Q: What does Boltzmann equation in PET-MAD, on a structure that the potential relaxed and DFT didn't give for tetragonal WSi₄O₁₁ (I4, tetragonal) (temperature: 300)?
A: The mean lattice thermal conductivity at 300 K by the Boltzmann equation in a learned potential is 1.69 W/(m K), the lattice thermal conductivity in its best direction at 300 K by the Boltzmann equation in a learned potential is 1.91 W/(m K), the lattice thermal conductivity in its worst direction at 300 K by the Boltzmann equation in a learned potential is 1.58 W/(m K), the ratio of the best direction's lattice thermal conductivity to the worst's at 300 K by the Boltzmann equation in a learned potential is 1.21, the mean lattice thermal conductivity with one isotope of each element at 300 K by the Boltzmann equation in a learned potential is 1.69 W/(m K) and the mean width of the phonons, as a share of their frequency, at 300 K by the Boltzmann equation in a learned potential is 4.28 %.

Q: What does DFT-r2SCAN give for rhombohedral Sr₂NaC₆S₂ (R3m, rhombohedral)?
A: The density is 3.04 g/cm³, the energy above competing phases is 23 meV/atom, the cohesive energy is 5.99 eV/atom and the states at Fermi level is 0.15 per eV per atom.

Q: What does G₀W₀@r²SCAN give for monoclinic WInO₄ (C2/m, monoclinic)?
A: The computed band gap by G0W0 to which the spectrum is moved is 2.11 eV and the computed band gap by G0W0 is 2.11 eV.

Task: estimate the r²SCAN+U result for Hf2V2O9 (Cmce).
Answer: volume 14 Å³/atom

Task: estimate the r²SCAN, with independent particles result for rhombohedral Al₈Mn₂C₅ (R-3m, rhombohedral).
Answer: film's extinction coefficient k at 248 nm 1.69 and film's refractive index n at 248 nm 2.82

Task: estimate the Boltzmann equation in r²SCAN+rVV10 result for AlSiP (P3m1) (temperature: 300, grain: 20).
Answer: mean lattice thermal conductivity at 300 K by the Boltzmann equation in r2SCAN 89.55 W/(m K), lattice thermal conductivity in its worst direction at 300 K by the Boltzmann equation in r2SCAN 81.40 W/(m K), ratio of the best direction's lattice thermal conductivity to the worst's at 300 K by the Boltzmann equation in r2SCAN 1.15, mean width of the phonons, as a share of their frequency, at 300 K by the Boltzmann equation in r2SCAN 0.32 %, share of the lattice thermal conductivity that is tunnelling between modes at 300 K by the Boltzmann equation in r2SCAN 0.32 % and mean lattice thermal conductivity in r2SCAN with dispersion forces at 300 K in grains of 20 nm 12.65 W/(m K)

Q: What does DFT-HSE06 give for rhombohedral Al₂NdLaO₆ (R32, rhombohedral) (temperature: 300)?
A: The lattice thermal conductivity along c at 300 K by the Boltzmann equation in HSE06 is 8.32 W/(m K).

Q: What does DFT-r2SCAN give for orthorhombic BiRhSm (Pnma, orthorhombic)?
A: The plasma energy in r2SCAN is 3.45 eV, the resistivity at 300 K of a square wire 8 nm wide in r2SCAN is 61.9 μΩ cm, the phonon-limited resistivity at 77 K by Ziman's formula in r2SCAN is 14.58 μΩ cm, the Drude lifetime of the electrons at 300 K in r2SCAN is 6.2 fs, the rise of the phonon-limited resistivity with temperature at 300 K in r2SCAN is 0.341 % per K and the ratio of the highest to the lowest resistivity by direction in r2SCAN is 1.77.

Q: What does DFT-r2SCAN give for orthorhombic In₄NiPr (Cmcm, orthorhombic)?
A: The volume is 23 Å³/atom.

Task: estimate the r²SCAN, from the optical spectrum result for orthorhombic La₂O₂Te₅ (Cmcm, orthorhombic).
Answer: plasma energy of the free electrons 6.80 eV

Q: What does DFT-HSE06 give for rock-salt ZnO (Fm-3m)?
A: The lattice thermal conductivity in its best direction at 300 K by the Boltzmann equation in HSE06 is 10.03 W/(m K).

Q: What does DFT-r2SCAN give for tetragonal GaCuSi₂P₄ (211) (I-4, tetragonal)?
A: The surface energy is 1.1 J/m2.

Task: estimate the DFT-r2SCAN result for BaMn2As2 (I4/mmm).
Answer: magnetic moment 0.0 μB/atom

Q: What does r²SCAN+U give for trigonal AlFeCu₂O₄ (P-3m1, trigonal)?
A: The density is 5.33 g/cm³ and the energy above competing phases is 25 meV/atom.

Q: What does time-dependent r²SCAN give for K5Sr2O2 (I-42m)?
A: The main peak of electron energy loss by TDDFT is 2.8 eV.

Task: estimate the optB86b-vdW result for rhombohedral Bi₃Se₄ (R-3m, rhombohedral).
Answer: magnetic moment 0.0 μB/atom